Formula  Symmetry  Theory  Result
Al₃NiSc  P2₁/m  r²SCAN  Sc 3d PDOS at E_F (states/eV/Sc atom) 0.78; Ni 3d PDOS at E_F (states/eV/Ni atom) 0.32; Al 3p PDOS at E_F (states/eV/Al atom) 0.24
InAg₄Mg₃  R3̄m  r²SCAN  Ag 4d PDOS at E_F (states/eV/Ag atom) 0.028; In 5s PDOS at E_F (states/eV/In atom) 0.071; In 5p PDOS at E_F (states/eV/In atom) 0.42